{"compound": "isolated slab with 6 metal-atom layers built from bulk P21/c ZrO₂ in the (010) orientation", "system": "1 HCl adsorbed on each surface per 27 Å² cell", "method": "r2SCAN+rVV10", "remark": "not checked against measurements", "surface stress f along the 5.13 Å cell axis (f > 0 for tension) [N/m]": -0.55, "surface stress in the in-plane direction orthogonal to the 5.13 Å edge of the surface cell (positive values tensile) [N/m]": 0.59, "absolute off-diagonal component of the surface stress tensor, with one axis along the 5.13 Å cell edge [N/m]": 1.98}